Simulation summary

Within r2SCAN shifted to the HSE06 gap, orthorhombic KAlH₄ (potassium aluminium hydride) [Pnma, #62] is found to have an onset of direct absorption at 1 per μm of 6.48 eV, a theoretical onset above band gap of 0.26 eV, an onset of direct absorption at 10 per μm of 6.61 eV, a direct absorption at 589 nm of 0.00 per μm and an efficiency of an ideal solar cell 0.5 μm thick by direct absorption of 0.0 %.